First-principles data

## wurtzite-type AlN with gadolinium substituted on 16.7% of the cation sites, (0001) layer under equibiaxial strain of +3%, one Al$_{40}$Gd$_{8}$N$_{48}$ special quasi-random cell, domain-wall-free polarity inversion through the h-BN-like layered structure
r2SCAN+rVV10 results
remark: this method missed its lab check; real films switch at far lower fields
forward-switching intrinsic E$_{c}$, from the steepest gradient of the energy–polarization path: 23.8 MV/cm
intrinsic coercive field from max. dE/dP along the path, backward switching: 23.5 MV/cm

## an extra Li atom in amorphous Si4O5N2, charge 0, mean over cells' lowest sites
DD-PBE0 on r2SCAN geometries results
remark: not checked against measurements; a learned potential made the glass; charge or spin leaves the guest in some cells
solution energy relative to an isolated Li atom: -2.42 eV

## adsorbed Co(PF$_{3}$)$_{2}$ on Co/Si-terminated CoSi$_{2}$(110)
RPBE//rev-vdW-DF2 results
remark: the same calculation in rev-vdW-DF2 missed its lab check
E$_{form}$ using solid Co and HF, PH$_{3}$ and H$_{2}$ gases as references: -3.32 eV

## F_O in a stack of (010)-oriented m-HfO$_{2}$ between (001)-oriented TiN electrodes with an O excess of 7.5 nm⁻², interface #1, 1.6 Å from the electrode's outermost atomic layer, first shell of 1 Hf and 1 Ti, 9.4×10¹³/cm²
r2SCAN meta-GGA results
remark: one site in one model; not checked against measurements
E^f at E$_{F}$ of the metal electrode, vs. F$_{2}$ and O$_{2}$ molecules: -1.15 eV

## the gas-phase ion-pair formation e⁻ + InMe2(GeH3) → InMe2⁺ + GeH3⁻ + e⁻
r2SCAN-D4//ωB97X-D3(BJ) results
remark: not checked against measurements
thermochemical threshold at 0 K: 6.79 eV

## TiN(111) with a complete O monolayer at the would-be N positions and 1/3 ML of H bound to O, N atom (in C6H20N3Sn, which has no bond to the surface; bonded to 2 C and Sn) of reacted Sn(NMe2)4 (split into C6H20N3Sn (with H2 from the slab, with no bond to the surface) and C2H7N (with H from the slab, with no bond to the surface)), surface concentration Γ = 1.08 nm⁻²
RPBE ΔSCF on r2SCAN+rVV10 geometries results
remark: not checked against measurements; an idealized termination; other products may be lower; the hole is probably overscreened in this small cell; a charge-transfer final state, so the main line may lie higher
N 1s binding energy shift with respect to N bound to 2 C and one Sn in gas-phase TDMASn after adding the work function of the adsorbate-free surface: -1.32 eV

## dried amorphous SiO$_{2}$ surface exposing strained Si sites (free OH density 1.4 nm⁻²), reaction [C6H5N]H* + HfCl4 → [C6H5N]HfCl3* + HCl at a full inhibitor layer of aniline (bound by aniline → C6H6N* + H*; 1.4 per nm²), less one molecule per cell,, 1.45 nm² surface unit cell, gas-phase pressure of 10 Pa
transition-state theory on ωB97M-V//r2SCAN+rVV10 results
remark: not checked against measurements; an unconfirmed saddle; one patch of a glass that a learned potential made; the slab has a lower form; with estimated vibrations
log10 of the surface reaction rate constant relative to the adsorbed state, k in s⁻¹, T = 250 °C: -5.1

## cubic In$_{3}$AlAs$_{4}$ (P$\bar{4}$3m, No. 215), Zr$_{In}$ defect, chemically ordered alloy
DD-RSH-CAM + a hydrogenic model with r2SCAN's band mass results
remark: spin-orbit coupling matters here, and is left out; less sure for a partly filled d or f shell; this method missed its lab check
E(+/0) - E$_{VBM}$: 1.15 eV
donor ionization energy (+/0): 0.00 eV